Calculated properties

r²SCAN+rVV10 run on amorphous GeSe2, reaction Se-Se + H2 → Se-H + H-Se of one molecule with one Se-Se bond, at one 2.34 Å bond picked as typical, with the attacked Se bonded to 1 Se and 1 Ge, and the leaving Se to 1 Se and 1 Ge at an angle of 102° to the bond, with the molecule beside it, before it reacts (remark: a learned potential made the glass) finished: Bader charge of the attacked Se = -0.24 e, Bader charge of the leaving Se = -0.21 e, Bader charge of the molecule's attacking H = -0.02 e, Bader charge of the transferred H = -0.02 e
r²SCAN+rVV10 run on amorphous As2Se3, reaction Se-Se + HCl → Se-Cl + H-Se of one molecule with one Se-Se bond, at one 2.36 Å bond picked for a low transition state, with the attacked Se bonded to 1 Se and 1 As, and the leaving Se to 1 Se and 1 As at an angle of 99° to the bond, with the molecule beside it, before it reacts (remark: a learned potential made the glass) finished: Bader charge of the attacked Se = -0.16 e, Bader charge of the leaving Se = -0.13 e, Bader charge of the molecule's Cl = -0.43 e, Bader charge of the transferred H = 0.32 e